First-principles data

HSE06 on r²SCAN+rVV10 geometries run on HfS2 (P-3m1) with V replacing 11.1% of the Hf atoms, i.e. 1.7×10²¹ V atoms per cm³, layered bulk, neutral dopants in a periodic supercell, undoped r2SCAN+rVV10 lattice parameters, without SOC (remark: not checked against measurements) finished: mean energy of the third-lowest minority-spin V d level in the conduction band (above the valence band edge) = 3.44 eV, bottom of the third-lowest minority-spin V d level in the conduction band (above the valence band edge) = 3.26 eV, top of the third-lowest minority-spin V d level in the conduction band (above the valence band edge) = 3.67 eV, filling of the third-lowest minority-spin V d level in the conduction band = 0.0 %, share on V of the third-lowest minority-spin V d level in the conduction band = 45 %